DFT results

trigonal MoTa$_5$N$_6$ [P31m], Va$_{N}^{×}$ (next to 5 Ta), supercell of 36 atoms by r²SCAN → mean outward relaxation of the nearest neighbours around the defect -0.049 Å, largest host-atom relaxation distance 0.179 Å
orthorhombic ZnCd$_3$STe$_3$ [Amm2], Zn$_{Cd}^{×}$ (next to 1 S and 3 Te), supercell of 32 atoms by HSE → mean outward relaxation of the nearest neighbours around the defect -0.141 Å, largest host-atom relaxation distance 0.151 Å
MoV4SSe9 [R3m], neutral Se vacancy (site 3 of 9), 45-atom cell by rVV10 → mean outward relaxation of the nearest neighbours around the defect 0.398 Å, largest host-atom relaxation distance 1.556 Å
CrPt6Sb [P4/mmm], neutral Sb vacancy, 32-atom cell by GGA-PBEsol → mean outward relaxation of the nearest neighbours around the defect -0.062 Å, largest host-atom relaxation distance 0.105 Å